| Formula | System | Method | Remark | ΔΔE_TS (covered − clean, each vs. gas phase) [eV] |
|---|---|---|---|---|
| the reaction SiCH3* → CH3* + Si* on Si-terminated NbSi2(10-12) precovered with 9.8 C per nm² | 1.53 nm² cell | optB88-vdW//rev-vdW-DF2 | the same calculation in rev-vdW-DF2 missed its lab check on clean surfaces' barriers; the layer has a lower arrangement that the search missed; the surface itself rearranges; counts from the reactant's rearranged layer; the top may be too high, as its layer is in a higher form than the reactant's; the search may have missed a lower arrangement of the layer; may include a further rebuilding of the surface; the layer is metastable | 1.32 |
| reaction Ni(CH2CHCH2)(Cp)* + H* → Ni(CH2CHCH2)* + CpH* on Ni/Si-terminated NiSi(111) precovered with 2.6 H per nm² | 1.16 nm² of surface per periodic cell | rev-vdW-DF2 | this method missed its lab check on clean surfaces' barriers; the layer rearranges into a higher form than its reference, and a lower one may exist; the clean surface's value is doubtful; the clean surface was searched harder than the layer; DFT didn't follow the whole path; it binds differently on the clean surface | 0.36 |
| reaction Ru(Me-amd)2(CO)2* → Ru(Me-amd)(CO)2* + Me-amd* on Al-terminated RuAl(100) precovered with 4.3 C2H5 per nm² | 1.61 nm² cell, Me-amd: N,N'-dimethylacetamidinate | optB88-vdW//rev-vdW-DF2 | the same calculation in rev-vdW-DF2 missed its lab check on clean surfaces' barriers; the barrier may be too high, as the path starts above the reactants' lowest state; only an estimate, as no saddle converged; it binds differently on the clean surface; the clean surface's value is doubtful | 1.92 |
| splitting of Mo(C6H6)(CO)3* into Mo(CO)3* and C6H6* on the (110) face of molybdenum with preadsorbed hydrogen at 11.4 × 10¹⁴ cm⁻² | 1.75 nm² of surface per periodic cell | r²SCAN+rVV10//rev-vdW-DF2 | the same calculation in rev-vdW-DF2 missed its lab check on clean surfaces' barriers; the surface itself rearranges; only an estimate, as no saddle converged; the clean surface's value is doubtful | 4.22 |
| acac loss from adsorbed Ru(acac)2(CO)2, giving Ru(acac)(CO)2* and acac*, over Ru(10-15) at a precoverage of 4.1 CH3 per nm² | 1.69 nm² cell, acac: acetylacetonate | rev-vdW-DF2 | this method missed its lab check on clean surfaces' barriers; the clean surface was searched harder than the layer; DFT didn't follow the whole path; the clean surface's value is doubtful | 1.38 |
| *Si3H8 + *F → *SiH3SiH2SiH2 + *HF on C54-TiSi2(111), Si-terminated, with 13.2 F/nm² preadsorbed | 1.36 nm² of surface per periodic cell | optB88-vdW//rev-vdW-DF2 | the same calculation in rev-vdW-DF2 missed its lab check on clean surfaces' barriers; the layer has a lower arrangement that the search missed; the barrier may be too high, as the path starts above the reactants' lowest state; the surface itself rearranges; the layer rearranges into a lower form than its reference; the search may have missed a lower arrangement of the layer; may include a further rebuilding of the surface; the layer is metastable; it binds differently on the clean surface | 0.42 |
| adsorbed AlI3 → adsorbed AlI2 + adsorbed I on Al/Sc-terminated Al3Sc(111) bearing 2.5 Me-amd ligands per nm² | 2.03 nm² cell, Me-amd: N,N'-dimethylacetamidinate | optB88-vdW//rev-vdW-DF2 | the same calculation in rev-vdW-DF2 missed its lab check on clean surfaces' barriers; the clean surface's cell may differ in width | 0.36 |
| H2(ads) → 2 H(ads) on Al/Rh-terminated RhAl(110), H precoverage 13.8 nm⁻² | 1.01 nm² of surface per periodic cell | r²SCAN+rVV10//rev-vdW-DF2 | the same calculation in rev-vdW-DF2 missed its lab check on clean surfaces' barriers; getting through the layer probably has a higher barrier; it binds differently on the clean surface; the top lies below the separated reactants or products | 0.61 |
| the reaction Ni(CH2CHCH2)(Cp)* → Ni(CH2CHCH2)* + (Cp)* on Ni-terminated δ-Ni2Si(100) (axes b < a < c) precovered with 2.9 N(CH3)2 per nm² | 1.05 nm² cell | optB88-vdW//rev-vdW-DF2 | the same calculation in rev-vdW-DF2 missed its lab check on clean surfaces' barriers; the barrier may be too high, as the path starts above the reactants' lowest state; the layer rearranges into a higher form than its reference, and a lower one may exist; it binds differently on the clean surface | 2.60 |
| dissociation of adsorbed H2 into 2 adsorbed H on Si-terminated TaSi2(10-12) precovered with Cl at 9.2 atoms/nm² | 1.53 nm² of surface per periodic cell | rev-vdW-DF2 | this method missed its lab check on clean surfaces' barriers; the layer has a lower arrangement that the search missed; the surface itself rearranges; counts from the reactant's rearranged layer; the top may be too high, as its layer is in a higher form than the reactant's; may include a further rebuilding of the surface; the layer is metastable; getting through the layer probably has a higher barrier; the clean surface's value is doubtful; it binds differently on the clean surface | -0.10 |
| the reaction AlH(CH3)2* → AlH(CH3)* + CH3* on Al-terminated Al3Ta(110) precovered with 8.6 CH3 per nm² | 1.4 nm² cell | optB88-vdW//rev-vdW-DF2 | the same calculation in rev-vdW-DF2 missed its lab check on clean surfaces' barriers; the layer has a lower arrangement that the search missed; the surface itself rearranges; the layer rearranges into a higher form than its reference, and a lower one may exist; only an estimate, as no saddle converged; a reactant or product has no intact minimum; it binds differently on the clean surface | 1.18 |
| dissociative step O2* → 2 O* on the Rh(211) slab precovered to 1.7 MeCp nm⁻² | 1.78 nm² of surface per periodic cell | r²SCAN+rVV10//rev-vdW-DF2 | the same calculation in rev-vdW-DF2 missed its lab check on clean surfaces' barriers; the layer has a lower arrangement that the search missed; counts from the reactant's rearranged layer; the top may be too high, as its layer is in a higher form than the reactant's; the slab's lower magnetic state isn't used; the clean surface's value is doubtful; the clean surface's cell may differ in width | -0.23 |
| reaction AlH3(N(CH3)3)* → AlH3* + N(CH3)3* on Al-terminated θ-CuAl2(001) precovered with 3.3 (Cp) per nm² | 1.83 nm² of surface per periodic cell | RPBE//rev-vdW-DF2 | the barrier may be far too high, as the path may not begin at the reactant's lowest pose; the saddle has no imaginary mode on a rigid slab; the surface itself rearranges; the layer rearranges into a higher form than its reference, and a lower one may exist; the search may have missed a lower arrangement of the layer; the clean surface's cell may differ in width | 1.89 |
| reaction Ir(cod)(Cp)* + O* → Ir(cyclo[CCH2CH2CHCHCH2CH2CH])(Cp)* + OH* on Ir(211) precovered with 7.7 O per nm² | 1.82 nm² cell, cod: 1,5-cyclooctadiene | rev-vdW-DF2 | this method missed its lab check on clean surfaces' barriers; the clean surface was searched harder than the layer; it binds differently on the clean surface; the clean surface's cell may differ in width | 1.89 |
| the reaction Ni(iPr-amd)2* → Ni(iPr-amd)* + iPr-amd* on Al/Ni-terminated NiAl(110) precovered with 1.8 CH3CH(CH2)CH3 per nm² | 1.64 nm² cell, iPr-amd: N,N'-diisopropylacetamidinate | rev-vdW-DF2 | this method missed its lab check on clean surfaces' barriers; the barrier may be far too high, as the path may not begin at the reactant's lowest pose; the surface itself rearranges; the layer rearranges into a higher form than its reference, and a lower one may exist; the clean surface was searched harder than the layer; it binds differently on the clean surface | 1.70 |
| the reaction MoH2Cp2* → MoH2(cyclo[CCHCHCHCH])(Cp)* + H* on Si-terminated tetragonal MoSi2(112) precovered with 3.0 (Cp) per nm² | 1.65 nm² cell | optB88-vdW//rev-vdW-DF2 | the same calculation in rev-vdW-DF2 missed its lab check on clean surfaces' barriers; the search may have missed a lower arrangement of the layer; it binds differently on the clean surface | 0.35 |